First-principles data

Crystal; Symmetry; Case; Method; Remark; Result
Co3Al2Si; P4/mmm; (110) surface, 3.9 Å film; HISS; -; "electronic DOS in a window of about ±0.2 eV centered on the Fermi energy 0.191 states/eV per atom; largest local magnetic moment (spin contribution) 1.788 Bohr magnetons"
Co6PdNi; P3m1; (11-20) surface, 3.8 Å film; r2SCAN+rVV10; -; "electronic DOS in a window of about ±0.2 eV centered on the Fermi energy 0.830 states/eV per atom; degree of spin polarisation around E_F -72.17 %; largest local magnetic moment (spin contribution) 2.218 Bohr magnetons"
C54 TiGe2; -; (001)-oriented surface, 8.7-Å-thick slab; r2SCAN+rVV10; -; electronic DOS in a window of about ±0.2 eV centered on the Fermi energy 0.851 states/eV per atom
NiAg2Zn5; I4/mmm; -; r2SCAN; -; electronic DOS in a window of about ±0.2 eV centered on the Fermi energy 0.271 states/eV per atom
Ni2In3; P-3m1, No. 164; (11-20)-oriented surface, 8.7-Å-thick slab; HSE06; -; electronic DOS in a window of about ±0.2 eV centered on the Fermi energy 0.355 states/eV per atom
Zr4N; Cmce, No. 64; -; LDA; -; electronic DOS in a window of about ±0.2 eV centered on the Fermi energy 0.791 states/eV per atom
BaScSi; P4/nmm, No. 129; (100)-oriented surface, 9.5-Å-thick slab; PBEsol; -; electronic DOS in a window of about ±0.2 eV centered on the Fermi energy 1.227 states/eV per atom
CaMgGa2Al; I-4m2, No. 119; (100)-oriented surface, 8.5-Å-thick slab; r2SCAN; doubtful; electronic DOS in a window of about ±0.2 eV centered on the Fermi energy 0.358 states/eV per atom
ordered WGe0.5Si1.5; P21/m, No. 11; (100)-oriented surface, 9.1-Å-thick slab; r2SCAN; -; electronic DOS in a window of about ±0.2 eV centered on the Fermi energy 0.418 states/eV per atom
MnAl2Ge; Cmcm, No. 63; (001)-oriented surface, 7.9-Å-thick slab; HSE06; -; "electronic DOS in a window of about ±0.2 eV centered on the Fermi energy 0.359 states/eV per atom; degree of spin polarisation around E_F 13.62 %; largest local magnetic moment (spin contribution) 3.042 Bohr magnetons"
TiMo6; Fmmm; -; r2SCAN; -; electronic DOS in a window of about ±0.2 eV centered on the Fermi energy 0.670 states/eV per atom
tetragonal CsO2; -; (001)-oriented surface, 17.9-Å-thick slab; rev-vdW-DF2; -; electronic DOS in a window of about ±0.2 eV centered on the Fermi energy 2.352 states/eV per atom
Y2Ni2Ga; Immm, No. 71; -; r2SCAN+rVV10; -; electronic DOS in a window of about ±0.2 eV centered on the Fermi energy 0.620 states/eV per atom
Ba2SrGa; P4/mmm, No. 123; -; MS-PBEl; -; "electronic DOS in a window of about ±0.2 eV centered on the Fermi energy 0.748 states/eV per atom; Fermi velocity averaged over the Fermi surface 3.450 10⁵ m/s"
Hf2ZnC; Cmcm, No. 63; (001)-oriented surface, 6.7-Å-thick slab; r2SCAN+SOC; -; electronic DOS in a window of about ±0.2 eV centered on the Fermi energy 0.447 states/eV per atom
Zr2Ag3; I4/mmm; (110) surface, 7.1 Å film; v2-sregTM; -; electronic DOS in a window of about ±0.2 eV centered on the Fermi energy 0.966 states/eV per atom